Calculated properties

## Pt₉FeCr₂ [#123]
r2SCAN+rVV10 results
remark: doubtful: it includes the strain energy of another functional's geometry
E_f: -0.32 eV atom⁻¹

## Ga₃In₂As₃Sb₂ [#160]
WC results
remark: doubtful: it includes the strain energy of another functional's geometry
E_f: -0.16 eV atom⁻¹

## RhPt₄ [#87]
DFT-PBEsol results
E_f: -0.01 eV atom⁻¹

## La₃BaTe₄ [#65]
DFT-PBEsol results
E_f: -1.62 eV atom⁻¹

## Si₂GeC₃ [#8], Cm order with 50% unlike pairs
PET-OMat-S (machine-learned potential) results
E_f: -0.05 eV atom⁻¹

## Pt₁₀SnTiP₂ [#139]
DFT-HSE06 results
remark: doubtful: it includes the strain energy of another functional's geometry
E_f: -0.68 eV atom⁻¹

## GaMo₄GeC₂ [#187]
DFT-PBEsol results
E_f: -0.18 eV atom⁻¹

## BeCd₃S₃Se [#123]
DFT-r2SCAN results
E_f: -0.49 eV atom⁻¹

## HfSn₃SSe₇ [#8]
rev-vdW-DF2 results
E_f: -0.59 eV atom⁻¹

## Ni₂Y₂O₇ [#227]
DFT-r2SCAN results
E_f: -2.29 eV atom⁻¹

## Ni₃Co₃FeMn [#99]
SCAN results
remark: doubtful: it includes the strain energy of another functional's geometry
E_f: -0.08 eV atom⁻¹

## Pd₆FeMn₂ [#69]
DFT-r2SCAN results
remark: not the ground state; doubtful: it includes the strain energy of another functional's geometry
E_f: -0.29 eV atom⁻¹

## In₃Co₄Y₂ [#164]
DFT-PBEsol results
E_f: -0.13 eV atom⁻¹

## Al₂SrBaF₁₀ [#44]
DFT-PBEsol results
remark: doubtful: it relaxed to a cell whose proportions differ from the given one's by over 8%
E_f: -3.55 eV atom⁻¹

## MoV₂Se₆ [#2], P-1 order
PET-MAD-S 1.6 (machine-learned potential) results
remark: doubtful: it includes the strain energy of another functional's geometry
E_f: -0.70 eV atom⁻¹

## Au₃Pd₄V [#69]
MS1 results
remark: doubtful: it includes the strain energy of another functional's geometry
E_f: -0.22 eV atom⁻¹

## RuFeLaBaO₆ [#82]
DFT-PBEsol results
remark: doubtful: a missing or small moment may come from starting with too little spin, or none
E_f: -2.17 eV atom⁻¹

## Li₂BaGeS₄ [#112]
DFT (LDA) results
remark: doubtful: it includes the strain energy of another functional's geometry
E_f: -1.21 eV atom⁻¹

## Al₄CuAg₂Ir [#156]
TPSS results
remark: doubtful: it includes the strain energy of another functional's geometry
E_f: -0.25 eV atom⁻¹

## ReBaF₆ [#148]
DFT-PBEsol results
E_f: -2.74 eV atom⁻¹

## NbO-type molybdenum mononitride
WC results
remark: doubtful: it includes the strain energy of another functional's geometry
E_f: -0.50 eV atom⁻¹
measured: MoN (phase not stated): formation enthalpy = -17 kcal/mol, or -0.369 eV/atom

## Ti₃AsO₂ [#164]
DFT-HSE06 results
E_f: -1.70 eV atom⁻¹

## CuNiMg₂ [#225]
DFT (LDA) results
E_f: -0.09 eV atom⁻¹

## Al₄Cu₃Pt [#229]
MACE-MPA-0 (machine-learned potential) results
E_f: -0.37 eV atom⁻¹